* cobaltous chloride (CoCl$_{2}$) (P$\bar{3}$m1, #164): MS2 (remark: doubtful: it includes the strain energy of another functional's geometry) relative energy vs. the R$\bar{3}$m polymorph 0.56 meV per atom
* TaCo$_{3}$ (P6$_{3}$/mmc, #194): EAM (force field) relative energy vs. the R$\bar{3}$m polymorph -1.46 meV per atom